DFT results

With rev-vdW-DF2, we obtain for CH₃CH₂CH on Mo(321) a net atoms-in-molecules (AIM) charge of the adsorbate of -0.77 e, a ΔWF on adsorption, 1.11 nm² per adsorbate of -0.34 eV and a highest-frequency harmonic mode of the adsorbate of 3006 1/cm.
Calculations on bis(bis(trimethylsilyl)amido)germanium adsorbed on α-cristobalite SiO2(101) with 4.9 single silanols per nm² (adsorbed without dissociation, 0.61/nm²) with r2SCAN+rVV10 yield a net QTAIM charge of the adsorbate of 0.08 e and a vacuum energy level shift on adsorption of -0.33 eV.
Calculations on ZrCp(NMe2)3 adsorbed on bare rutile TiO2(110) (adsorbed without dissociation, 0.87/nm²) with r2SCAN+rVV10 (remark: at best metastable, as a reacted form is lower in r2SCAN+rVV10) yield a net QTAIM charge of the adsorbate of 0.25 e and a vacuum energy level shift on adsorption of -1.78 eV.
With rev-vdW-DF2, we obtain for CH₃NH on the Si-terminated (111) surface of C54-phase TiSi₂ a net atoms-in-molecules (AIM) charge of the adsorbate of -0.73 e, a ΔWF on adsorption, 1.36 nm² per adsorbate of -0.43 eV and a highest-frequency harmonic mode of the adsorbate of 3371 1/cm.
With rev-vdW-DF2, we obtain for AlI2 adsorbed on Al/Sc-terminated Al3Sc(111) a net atoms-in-molecules (AIM) charge of the adsorbate of -0.73 e, a ΔWF on adsorption, 1.16 nm² per adsorbate of 0.09 eV and a highest-frequency harmonic mode of the adsorbate of 294 1/cm.
Calculations on COF₂ on the bare copper (111) surface (adsorbed without dissociation, 1.14/nm²) with r2SCAN+rVV10 yield a net QTAIM charge of the adsorbate of -0.06 e and a work function change upon adsorption of -0.27 eV.
Calculations on Al(N(CH3)2) adsorbed on Al-terminated Al3Ti(110) with rev-vdW-DF2 yield a net atoms-in-molecules (AIM) charge of the adsorbate of -0.52 e, a ΔWF on adsorption, 1.4 nm² per adsorbate of -0.59 eV and a highest-frequency harmonic mode of the adsorbate of 2987 1/cm.
With rev-vdW-DF2, we obtain for CNH₂ adsorbed on the (110) facet of Mo₅Si₃ with Si as the terminating layer a net atoms-in-molecules (AIM) charge of the adsorbate of -0.42 e, a ΔWF on adsorption, 1.01 nm² per adsorbate of -0.75 eV and a highest-frequency harmonic mode of the adsorbate of 3468 1/cm.